Simulation summary

At the rev-vdW-DF2//r2SCAN+rVV10 level, the etch step (*CH2)(*O)2SiF + HF(g) + NH3(g) → (*CH2)(*O)SiF2 + *OH + NH3(g) (HF breaking the Si-O back bond, with NH3 as the proton's relay; CH2 in place of one of the site's O neighbours) on SiO₂(101) surface in the α-cristobalite phase with a silanol number of 4.9 OH/nm² (single silanols) (1.63 nm² cell) (remark: r2SCAN+rVV10 missed its lab check on barriers; a lower adsorbed state, with the proton already passed, may exist) shows an activation barrier (from the adsorbed state) of 1.14 eV.

According to r2SCAN+rVV10, the etch step (*Si)2(*SiF)SiF + ClF(g) → (*Si)(*SiF)SiF2 + *SiCl (ClF breaking the Si-Si back bond) on (100) silicon with a 2×1 dimer reconstruction and every dimer atom singly F-terminated (1.18 nm² cell) (remark: this method missed its lab check on barriers; a lower path may exist) has an activation barrier (from the adsorbed state) of 0.39 eV, a transition-state energy (relative to the separated reactants) of 0.07 eV, a reverse barrier of 4.13 eV and an overall barrier (largest rise from any state to a later one) of 0.39 eV.